Computed values

H-covered Si(001)-2×1, with one Ge atom just under the site, reaction Si2H6(g) + H* → SiH3* + SiH4(g) (exchange with a surface group; the molecule's Si atom gives one of its own H atoms to the leaving group, and takes the surface's) at a surface Si atom, 2.36 nm² cell by transition-state theory on ωB97M-V//r²SCAN+rVV10 with a CCSD(T) cluster correction (remark: not checked against measurements) -> log₁₀ of the rate of crossing the barrier from the gas, per free site, in s⁻¹, at p = 1 Torr and T = 400 °C -9.6, log₁₀ of the rate of crossing the barrier from the gas, per free site, in s⁻¹, at p = 1 Torr and T = 600 °C -6.8, log₁₀ of the rate of crossing the barrier from the gas, per free site, in s⁻¹, at p = 1 Torr and T = 800 °C -5.0, log₁₀ of the rate of crossing the barrier from the gas, per free site, in s⁻¹, at p = 1 Torr and T = 1000 °C -3.7, common logarithm of the rate constant in s⁻¹ for the adsorbed reactant to cross the barrier at 400 °C -2.3, common logarithm of the rate constant in s⁻¹ for the adsorbed reactant to cross the barrier at 600 °C 1.2
hydrogen-terminated silicon (111) with one Si-H bond per top-layer atom, etch step (*Si)3Si• + SF4(g) → (*Si)3SiF + SF3(g) (the dangling bond taking F from SF4), in-plane cell area of 1.15 nm² by transition-state theory on HSE06-D3(BJ)//r²SCAN+rVV10 (remark: this method missed its lab check on barriers; semilocal DFT tends to lower or remove radicals' barriers) -> base-10 logarithm of the reaction rate in s⁻¹ per unoccupied site, starting from the gaseous reactant at 1 Torr and 25 °C -1.6, base-10 logarithm of the reaction rate in s⁻¹ per unoccupied site, starting from the gaseous reactant at 1 Torr and 250 °C -0.2, base-10 logarithm of the reaction rate in s⁻¹ per unoccupied site, starting from the gaseous reactant at 1 Torr and 600 °C 0.8, log10 of the rate constant in s⁻¹ for passage from the adsorbed state through the TS at 25 °C 3.5, log10 of the rate constant in s⁻¹ for passage from the adsorbed state through the TS at 250 °C 7.6, log10 of the rate constant in s⁻¹ for passage from the adsorbed state through the TS at 600 °C 9.8
hydroxylated (101) surface of α-cristobalite SiO2, 4.9 OH nm⁻², all single silanols, reaction O-HfCl3* + NH3 → O-HfCl2(NH2)* + HCl (co-reactant's ligand exchange; following O-H* + HfCl4 → O-HfCl3* + HCl; the grafted Hf is bonded to one O and one OH of the surface), surface supercell of 1.63 nm² by transition-state theory on rev-vdW-DF2//r²SCAN+rVV10 (remark: r2SCAN+rVV10 missed its lab check on barriers; the products lie above the transition state; the saddle may be that of another motion) -> log₁₀ of the rate of crossing the barrier from the gas, per free site, in s⁻¹, at p = 1 Torr and T = 300 °C -1.6, log₁₀ of the rate of crossing the barrier from the gas, per free site, in s⁻¹, at p = 1 Torr and T = 400 °C -0.8, common logarithm of the rate constant in s⁻¹ for the adsorbed reactant to cross the barrier at 100 °C -7.6, common logarithm of the rate constant in s⁻¹ for the adsorbed reactant to cross the barrier at 200 °C -2.9, common logarithm of the rate constant in s⁻¹ for the adsorbed reactant to cross the barrier at 300 °C 0.2, common logarithm of the rate constant in s⁻¹ for the adsorbed reactant to cross the barrier at 400 °C 2.3
β-Si3N4 (0001) surface with NH2 and NH densities of 6.0 and 6.0 nm⁻², respectively, reaction N-AlMeCl* + NH3 → N-AlCl(NH2)* + CH4 (co-reactant's ligand exchange; following N-H* + AlMe2Cl → N-AlMeCl* + CH4; the grafted Al is bonded to one N and two NH2 of the surface), surface supercell of 1.50 nm² by transition-state theory on HSE06-D3(BJ)//r²SCAN+rVV10 (remark: r2SCAN+rVV10 missed its lab check on barriers) -> log₁₀ of the rate of crossing the barrier from the gas, per free site, in s⁻¹, at p = 1 Torr and T = 100 °C -10.9, log₁₀ of the rate of crossing the barrier from the gas, per free site, in s⁻¹, at p = 1 Torr and T = 200 °C -7.8, log₁₀ of the rate of crossing the barrier from the gas, per free site, in s⁻¹, at p = 1 Torr and T = 300 °C -5.8, log₁₀ of the rate of crossing the barrier from the gas, per free site, in s⁻¹, at p = 1 Torr and T = 400 °C -4.4, common logarithm of the rate constant in s⁻¹ for the adsorbed reactant to cross the barrier at 100 °C -6.0, common logarithm of the rate constant in s⁻¹ for the adsorbed reactant to cross the barrier at 200 °C -2.0